r2SCAN predicts that orthorhombic Ir4Si3As (Cmc21) has a net moment of 0.00 μB per atom.
r2SCAN gives trigonal Pd3Au2Cd (P-3m1) a net moment of 0.00 μB per atom.
r2SCAN+rVV10 predicts that cubic CsPb2F6 (Fm-3m) has a net moment of 0.00 μB per atom.
r2SCAN+rVV10 gives tetragonal Be4TeS3 (I-42m) a net moment of 0.00 μB per atom.
r2SCAN gives orthorhombic Fr4SeCl2 (Cmmm) a net moment of 0.00 μB per atom.
r2SCANh gives orthorhombic Ga2Al3P3Se3 (Pmc21) a net moment of 0.00 μB per atom.
r2SCAN predicts that cubic TiCuIn (F-43m) has a net moment of 0.00 μB per atom.
r2SCAN predicts that orthorhombic TlFe2Te2 (Cmmm) has a net moment of 0.00 μB per atom.
r2SCAN gives MgPd2Tl (Fm-3m) a net moment of 0.00 μB per atom.
r2SCAN+U predicts that perovskite holmium chromite (remark: 4f moments left out) has a net moment of 0.00 μB per atom.
r2SCAN gives orthorhombic CsSnSb (Pnma) a net moment of 0.00 μB per atom.
r2SCAN+rVV10 predicts that As2O2S (Pc) has a net moment of 0.00 μB per atom.